Relaxed structures from a DFT study of Sr on Ga's site in GaN (P63mc)

They can include metastable forms, forms that only their symmetry keeps from distorting, and reference structures, such as a clean host or a free molecule. Many lattices were held, and may come from another functional. Learned potentials proposed many of the starting structures, and made any amorphous part.

A supercell with the defect (77 Ga, 78 N and 1 Sr atoms, charge -1), relaxed in r2SCAN:
156
Lattice="11.1438 -2.7574 5.1846 -1.592 -8.2721 10.3692 6.3679 -5.5148 -10.3692" pbc="T T T"
N 7.985 -6.428 -8.425
Ga 6.415 -7.356 -7.768
N 9.553 -7.321 -5.857
N 12.743 -7.319 -5.859
N 6.378 -7.355 -5.816
N 4.777 -4.595 -5.825
Ga 6.357 -9.196 -5.181
Ga 9.488 -9.158 -5.219
Ga 4.78 -6.435 -5.181
Ga 7.962 -6.425 -5.176
Ga 11.147 -6.442 -5.182
N 9.22 -9.005 -3.362
N 13.072 -9.006 -3.362
N 6.276 -9.188 -3.233
N 16.012 -9.187 -3.231
N 11.151 -6.453 -3.227
N 4.768 -6.43 -3.229
N 7.915 -6.364 -3.229
N 3.169 -3.695 -3.231
N 6.35 -3.667 -3.233
Ga 4.729 -10.116 -2.591
Ga 7.881 -10.084 -2.607
Sr 11.145 -10.105 -2.633
Ga 14.408 -10.085 -2.603
Ga 6.36 -7.35 -2.602
Ga 9.494 -7.306 -2.606
Ga 12.804 -7.309 -2.601
Ga 15.934 -7.347 -2.599
Ga 4.769 -4.595 -2.593
Ga 7.941 -4.561 -2.585
N 6.37 -12.866 -0.643
N 4.768 -10.116 -0.639
N 7.956 -10.108 -0.643
N 14.333 -10.108 -0.638
N 3.195 -7.354 -0.623
N 6.366 -7.353 -0.642
N 9.549 -7.355 -0.643
N 12.741 -7.358 -0.638
N 4.776 -4.594 -0.638
N 7.955 -4.586 -0.633
N 11.147 -4.605 -0.639
N 3.182 -1.847 -0.635
N 11.142 -10.113 -0.282
Ga 4.778 -11.951 0.002
Ga 7.965 -11.945 -0.005
Ga 14.316 -11.947 -0.004
Ga 3.187 -9.191 0.007
Ga 6.363 -9.196 -0.006
Ga 4.781 -6.428 0.009
Ga 7.96 -6.433 -0.01
Ga 11.145 -6.447 -0.004
Ga 14.327 -6.435 0.001
Ga 3.189 -3.681 0.015
Ga 6.363 -3.673 0.008
Ga 9.557 -3.682 -0.005
Ga 1.596 -0.916 -0.004
Ga 11.141 -11.97 0.063
Ga 9.533 -9.183 0.064
Ga 12.752 -9.186 0.067
N 9.557 -14.706 1.937
N 6.365 -9.196 1.945
N 1.589 -6.439 1.934
N 7.963 -6.432 1.936
N 9.556 -3.68 1.944
N 11.133 -11.992 2.013
N 4.79 -11.94 1.953
N 7.964 -11.947 1.953
N 14.295 -11.947 1.953
N 3.2 -9.174 1.951
N 9.515 -9.173 2.014
N 12.76 -9.18 2.018
N 4.785 -6.422 1.964
N 11.141 -6.44 1.956
N 3.191 -3.683 1.968
N 6.365 -3.675 1.962
Ga 6.374 -12.865 2.592
Ga 9.539 -12.881 2.615
Ga 12.729 -12.881 2.612
Ga 4.778 -10.104 2.595
Ga 7.946 -10.115 2.613
Ga 11.136 -10.117 2.554
Ga 14.336 -10.114 2.611
Ga 6.381 -7.359 2.576
Ga 12.731 -7.352 2.615
Ga 3.182 -7.344 2.574
Ga 9.545 -7.342 2.612
Ga 1.584 -4.607 2.574
Ga 4.781 -4.593 2.635
Ga 7.967 -4.601 2.573
Ga 11.14 -4.6 2.589
Ga 3.197 -1.831 2.577
Ga 6.372 -1.826 2.574
N 14.33 -15.628 4.547
N 6.364 -12.86 4.543
N 1.588 -10.11 4.547
N 4.774 -10.105 4.548
N 11.142 -10.114 4.533
N 3.157 -7.366 4.51
N 6.398 -7.373 4.512
N 1.56 -4.612 4.509
N 7.994 -4.61 4.508
N 11.154 -4.596 4.539
N 9.546 -12.872 4.563
N 12.744 -12.865 4.558
N 7.959 -10.122 4.56
N 9.557 -7.349 4.561
N 12.738 -7.346 4.565
N 4.779 -4.593 4.611
Ga 6.434 -3.641 5.149
Ga 12.742 -14.702 5.195
Ga 7.958 -11.956 5.197
Ga 4.773 -11.945 5.185
Ga 11.144 -11.947 5.18
Ga 3.178 -9.191 5.191
Ga 6.373 -9.197 5.196
Ga 9.556 -9.196 5.179
Ga 12.73 -9.197 5.17
Ga 4.778 -6.503 5.151
Ga 1.59 -6.434 5.178
Ga 7.958 -6.432 5.185
Ga 11.145 -6.428 5.191
Ga 9.563 -3.679 5.19
N 4.776 -6.809 7.01
N 12.787 -14.637 7.141
N 7.972 -11.971 7.146
N 11.145 -11.945 7.138
N 3.139 -9.259 7.138
N 6.406 -9.267 7.142
N 9.56 -9.191 7.135
N 1.591 -6.431 7.135
N 7.955 -6.431 7.14
N 11.145 -6.432 7.138
Ga 9.562 -12.886 7.775
Ga 12.753 -12.831 7.781
Ga 1.566 -10.141 7.781
Ga 4.769 -10.108 7.77
Ga 7.988 -10.14 7.779
Ga 11.146 -10.109 7.774
Ga -0.001 -7.353 7.773
Ga 3.167 -7.423 7.761
Ga 6.38 -7.429 7.765
Ga 9.549 -7.351 7.773
N 4.777 -10.11 9.729
N 7.968 -10.117 9.731
N 11.138 -10.115 9.73
N 3.183 -7.355 9.724
N 6.362 -7.359 9.728
N 9.54 -7.355 9.726
Ga 11.142 -11.953 10.37
Ga 3.182 -9.19 10.361
Ga 6.374 -9.195 10.364
Ga 9.551 -9.191 10.37
N 11.135 -11.952 12.323
N 6.379 -9.197 12.315
N 9.545 -9.197 12.323
Ga 7.959 -10.121 12.962
